[ωB97X-D3(BJ)] gaseous Sc(SiH3)3, name: tris(silyl)scandium: r(Sc-Si) (center to ligand) = 2.697 Å, narrowest Si–Sc–Si angle = 119 degrees, largest Si–Sc–Si bond angle = 121 degrees
[ωB97X-D3(BJ)] gaseous Sc(SiMe3)Cl2, name: dichloro(trimethylsilyl)scandium: distance between the scandium and silicon atoms = 2.671 Å, r(Sc-Cl) (center to ligand) = 2.287 Å, bond angle ∠(Cl–Sc–Cl) = 134 degrees, Cl–Sc–Si angle = 112 degrees